crystal & symmetry & functional & remark & result \\
\hline
trigonal BeCd$_{2}$SeTe$_{2}$ & P3m1 & PBEsol & - & hole mass (harmonic mean over directions) 0.184 m_e; shear modulus (Hill average) 12.12 GPa; Young's modulus (Hill average) 33.42 GPa; elastic constant C11 54.87 GPa; elastic constant C12 39.73 GPa \\
rhombohedral ordered In$_{0.4}$Sc$_{0.6}$N & R3m & optPBE-vdW & - & hole mass (harmonic mean over directions) 0.797 m_e \\
monoclinic Ba$_{2}$CaSnTe$_{4}$ & P2/m & AM05 & doubtful & hole mass (harmonic mean over directions) 0.635 m_e \\
triclinic Na$_{2}$ScInI$_{4}$Br$_{2}$ & P-1 & PBEsol & doubtful & hole mass (harmonic mean over directions) 1.185 m_e \\
triclinic HfSnPtSeS$_{5}$ & P1 & r2SCAN & doubtful & hole mass (harmonic mean over directions) 1.186 m_e \\
CsKNa2Te2 & P4mm & r2SCAN & - & hole mass (harmonic mean over directions) 1.036 m_e \\
ZrMo2Se8 & P-3m1 & rVV10 & doubtful: the gap is so narrow that the bands may be inverted & hole mass (harmonic mean over directions) 0.462 m_e \\
K2CaCdBi2 & P-4m2 & r2SCAN & doubtful & hole mass (harmonic mean over directions) 0.212 m_e \\
rhombohedral La$_{6}$BiAsO$_{12}$ & R-3 & r²SCAN+D3(BJ)-ATM & - & hole mass (harmonic mean over directions) 4.673 m_e; highest zone-centre vibration of the computed cell 502.5 cm⁻¹ \\
rhombohedral Sc$_{6}$YGaO$_{12}$ & R-3 & PBEsol & doubtful & hole mass (harmonic mean over directions) 2.767 m_e \\
trigonal Al$_{6}$NP$_{5}$ & P3m1 & r²SCAN-L & - & hole mass (harmonic mean over directions) 0.448 m_e \\
rhombohedral SnZnS$_{2}$ & R3m & LDA (VWN) & - & hole mass (harmonic mean over directions) 0.585 m_e \\
SiSTe & P21/c & rVV10 & - & hole mass (harmonic mean over directions) 1.258 m_e \\
Pb3Cd2SeTe4 & R-3m & TM & doubtful: the gap is so narrow that the bands may be inverted & hole mass (harmonic mean over directions) 0.514 m_e \\
monoclinic Pb$_{3}$ZnS$_{3}$Te & Pm & PBEsol & - & hole mass (harmonic mean over directions) 0.763 m_e \\
rhombohedral MgAl$_{2}$B$_{2}$O$_{7}$ & R32 & N12 & doubtful & hole mass (harmonic mean over directions) 4.122 m_e \\
tetragonal CsGaTe$_{2}$ & P4$_{2}$/m & PBEsol & - & hole mass (harmonic mean over directions) 1.734 m_e; shear modulus (Hill average) 3.03 GPa; Young's modulus (Hill average) 7.90 GPa; energy relative to the C2/c structure 43.77 meV/atom; Poisson's ratio (Hill average) 0.302 \\
rhombohedral ordered Mg$_{0.8}$Zn$_{0.2}$S$_{0.8}$Se$_{0.2}$ & R3m & PBEsol & - & hole mass (harmonic mean over directions) 0.428 m_e \\
cubic CaAgRhH$_{6}$ & F-43m & r2SCAN & doubtful & hole mass (harmonic mean over directions) 1.137 m_e \\
monoclinic CaMnBr$_{4}$Cl$_{2}$ & C2 & r²SCAN+rVV10 & doubtful & hole mass (harmonic mean over directions) 1.053 m_e \\
SrPbAlTaO6 & F-43m & HLE17 & doubtful & hole mass (harmonic mean over directions) 1.541 m_e \\
monoclinic Al$_{2}$GaB$_{2}$P$_{5}$ & Cm & PBEsol & doubtful: the gap is so narrow that the bands may be inverted & hole mass (harmonic mean over directions) 0.426 m_e \\
monoclinic La$_{2}$H$_{2}$Te$_{2}$SeS & Pm & HSE06 & - & hole mass (harmonic mean over directions) 0.650 m_e; shear modulus (Hill average) 15.54 GPa; Young's modulus (Hill average) 39.30 GPa; highest zone-centre vibration of the computed cell 2372 cm⁻¹; Poisson's ratio (Hill average) 0.265; longitudinal speed of sound in a polycrystal 3.139 km/s \\
rhombohedral ordered Mg$_{0.2}$Hg$_{0.4}$Zn$_{0.4}$S & R3m & AM05 & - & hole mass (harmonic mean over directions) 0.315 m_e \\